{"compound": "rhombohedral Ba1 F6 Ni1", "space_group": "R-3m, No. 166", "method": "r2SCAN+U", "formation enthalpy [eV atom⁻¹]": -2.69}
{"compound": "Rb2Nb3Re3Te6", "space_group": "P-6", "method": "r2SCAN", "formation enthalpy [eV atom⁻¹]": -0.60}
{"compound": "orthorhombic Ag1 Mo1 Na1 O4", "space_group": "I2_12_12_1, No. 24", "method": "r2SCAN", "formation enthalpy [eV atom⁻¹]": -1.73}
{"compound": "orthorhombic Bi1 F2 O1 Tl1", "space_group": "Pnma, No. 62", "method": "r2SCAN+rVV10", "formation enthalpy [eV atom⁻¹]": -1.89}